DFT results

When a v_W (q = 0) center (site 3 of 3) in MoTa₃W₂ (Cmmm) (36-atom cell) is calculated with N12, the D(E) averaged from about 0.4 eV below to about 0.4 eV above E_F is 0.821 states/eV per atom.
When a Bi_Se center (site 1 of 4) in NbSe₂Te₂W (Cm) (6.25% Bi) is calculated with r2SCAN+rVV10, the D(E) averaged from about 0.4 eV below to about 0.4 eV above E_F is 0.526 states/eV per atom.
We ran BEEF-vdW on a (001)-oriented Ge₂La₃Pt₄ surface (C2/m) (16.5 Å film) (remark: doubtful: it includes the strain energy of another functional's geometry) and found that its surface energy σ is 0.86 J/m2.
When Hf₃PtS₄Se₄ (Cm) is calculated with GW (G₀W₀@r2SCAN), the computed largest energy gap near the Fermi level is 1.478 eV and the computed energy gap between occupied and unoccupied states is 1.478 eV.